Calculated properties

r2SCAN gives P on the O site (P_O) (site 2 of 2) in germanium oxide (GeO₂) (space group I4̄) (1 of 24 replaced) a lattice parameter along the a axis of 9.052 Å, a c of 5.081 Å, an average distance from the dopant site to its 2 nearest neighbors of 2.288 Å and an atomic volume change ΔΩ/Ω_0 of 1.246 %.

PBEsol gives Cd substituting for Al (next to 6 Al, 6 Fe and 2 Mn) in MnFe5Al6 (space group Cmmm) (1 in 18) a lattice parameter along the a axis of 4.051 Å, a b lattice parameter of 12.19 Å, a c of 5.769 Å, an average distance from the dopant site to its 14 nearest neighbors of 2.704 Å and an atomic volume change ΔΩ/Ω_0 of 1.606 %.

r2SCAN predicts that a sheet of LaTlI has a lattice parameter along the a axis of 4.739 Å and a thickness excluding van der Waals radii of 8.302 Å.

r2SCAN predicts that F on the O site (F_O) in LiFeC₂O₆ (space group R3̄) (1 of 24 replaced) (remark: not the ground state) has a lattice parameter along the a axis of 4.644 Å, a c of 15.02 Å, a mean distance between the dopant and the closest atom of 1.419 Å and an atomic volume change ΔΩ/Ω_0 of 1.240 %.

r2SCAN gives Si substituting for Al in SrTaIr2Al (space group I-4m2) (1 in 5) a lattice parameter along the a axis of 4.218 Å, a c of 11.25 Å, an average distance from the dopant site to its 4 nearest neighbors of 2.496 Å and an atomic volume change ΔΩ/Ω_0 of -0.541 %.

r2SCAN predicts that C on the N site (C_N) (site 2 of 2) in TaWN (space group P31m) (1 of 9 replaced) has a lattice parameter along the a axis of 5.212 Å, a c of 4.903 Å, an average distance from the dopant site to its 6 nearest neighbors of 2.093 Å and an atomic volume change ΔΩ/Ω_0 of 0.285 %.

rVV10 gives In on the Pt site (In_Pt) in VPt₂Se₆ (space group P3̄1m) (doped with 25% indium) a lattice parameter along the a axis of 6.564 Å, a c of 5.430 Å, an average distance from the dopant site to its 6 nearest neighbors of 2.805 Å and an atomic volume change ΔΩ/Ω_0 of 3.020 %.

HSE06 gives Lu on the W site (Lu_W) (6-fold site) in α-La₂W₂O₉ (1 of 4 replaced) a lattice parameter along the a axis of 7.008 Å, a b lattice parameter of 7.559 Å, a c of 7.447 Å, an average distance from the dopant site to its 6 nearest neighbors of 2.173 Å and an atomic volume change ΔΩ/Ω_0 of 3.679 %.

r²SCAN+D3(BJ) predicts that Cd substituting for Ta (site 1 of 2) in 4Hc-TaSe2 (space group P63mc) (1 in 12) has a lattice parameter along the a axis of 3.481 Å, a c of 25.64 Å, an average distance from the dopant site to its 6 nearest neighbors of 2.798 Å and an atomic volume change ΔΩ/Ω_0 of 1.920 %.

r2SCAN gives Cd substituting for Pd in La2Ir3PdAl4 (space group P-4m2) (1 in 4) a lattice parameter along the a axis of 4.273 Å, a c of 10.51 Å, an average distance from the dopant site to its 4 nearest neighbors of 2.612 Å and an atomic volume change ΔΩ/Ω_0 of 0.948 %.

r2SCAN predicts that Hf₂Mn₃Fe (space group P6₃/mmc) has a lattice parameter along the a axis of 5.164 Å, a c of 8.334 Å, a ρ of 9.968 g/cm^3, a mean NN distance of 2.708 Å and a minimum interatomic distance of 2.563 Å.

r2SCAN predicts that Sc on the Ir site (Sc_Ir) in IrGe₄ (space group P3₁21) (doped with 11.1% scandium) has a lattice parameter along the a axis of 6.297 Å, a c of 7.901 Å, an average distance from the dopant site to its 8 nearest neighbors of 2.780 Å and an atomic volume change ΔΩ/Ω_0 of 2.119 %.

r2SCAN gives BaPt₃ (space group R3̄m) a lattice parameter along the a axis of 4.575 Å and a c of 16.30 Å.

r2SCAN predicts that Ge on the Sb site (Ge_Sb) in AuSnSb (space group P2₁3) (1 of 8 replaced) has a lattice parameter along the a axis of 6.661 Å, an average distance from the dopant site to its 4 nearest neighbors of 2.672 Å and an atomic volume change ΔΩ/Ω_0 of -1.185 %.

r2SCAN gives Co substituting for Zn in chalcopyrite ZnGeP2 (space group I-42d) (1 in 8) a lattice parameter along the a axis of 5.435 Å, a c of 10.70 Å, an average distance from the dopant site to its 4 nearest neighbors of 2.282 Å and an atomic volume change ΔΩ/Ω_0 of -0.715 %.

r2SCAN gives Se on the S site (Se_S) in a sheet of CoTeS (1 of 12 replaced) a lattice parameter along the a axis of 3.374 Å, a thickness excluding van der Waals radii of 2.950 Å, an average distance from the dopant site to its 3 nearest neighbors of 2.356 Å and a relative change in area per atom of 0.580 %.

r2SCAN predicts that Pb on the Hf site (Pb_Hf) in HfNi₂Si₂ (space group I4/mmm) (1 of 5 replaced) has a lattice parameter along the a axis of 3.818 Å, a c of 9.484 Å, an average distance from the dopant site to its 16 nearest neighbors of 3.018 Å and an atomic volume change ΔΩ/Ω_0 of 3.603 %.

PBEsol predicts that Cu on the Fe site (Cu_Fe) (next to 6 Ga and 3 U) in U₃Fe₂PtGa₃ (space group P3) (1 of 6 replaced) (remark: doubtful) has a lattice parameter along the a axis of 6.625 Å, a c of 3.981 Å, an average distance from the dopant site to its 9 nearest neighbors of 2.657 Å and an atomic volume change ΔΩ/Ω_0 of 1.301 %.

r2SCAN predicts that LiCuAl₂Se₄ (space group I4̄) has a lattice parameter along the a axis of 5.694 Å and a c of 10.98 Å.

r2SCAN predicts that Sn₂CdS₃ (space group I4/mmm) has a lattice parameter along the a axis of 4.076 Å, a c of 17.17 Å, a ρ of 5.194 g/cm^3, a mean NN distance of 2.645 Å and an avg. distance from S to its 6 NNs of 2.876 Å.

HSE06 gives Sr on the Ca site (Sr_Ca) in ilmenite-type calcium metastannate (1 of 6 replaced) a lattice parameter along the a axis of 5.520 Å, a c of 15.49 Å, an average distance from the dopant site to its 6 nearest neighbors of 2.506 Å and an atomic volume change ΔΩ/Ω_0 of 1.550 %.

HSE06 gives Sn on the Hg site (Sn_Hg) in Cu₂HgSiS₄ (space group Pmn2₁) (1 of 4 replaced) a lattice parameter along the a axis of 7.846 Å, a b lattice parameter of 6.441 Å, a c of 6.272 Å, an average distance from the dopant site to its 4 nearest neighbors of 2.756 Å and an atomic volume change ΔΩ/Ω_0 of 1.347 %.

r2SCAN gives Pd on the Cu site (Pd_Cu) in alpha-copper(I) gallium oxide (doped with 7.69% palladium) a lattice parameter along the a axis of 2.963 Å, a c of 17.25 Å, an average distance from the dopant site to its 2 nearest neighbors of 2.011 Å and an atomic volume change ΔΩ/Ω_0 of 0.406 %.

r2SCAN predicts that Ni substituting for Pd (13-fold site) in Pd6CuSn2 (space group P42/mnm) (1 in 24) has a lattice parameter along the a axis of 8.167 Å, a c of 4.177 Å, an average distance from the dopant site to its 13 nearest neighbors of 2.792 Å and an atomic volume change ΔΩ/Ω_0 of -0.743 %.